DFT results

formula  symmetry  method  electronic dielectric constant  min. optical phonon freq. [cm-1]  wavenumber of the highest vibrational mode at the Brillouin zone center with TO–LO splitting [cm-1]  maximum refractive index n over all polarization directions  largest principal Born effective charge of Ta [e]
monoclinic KTaW2O9  Cm  DFT (r2SCAN)  5.14  48  1000  2.34  8.92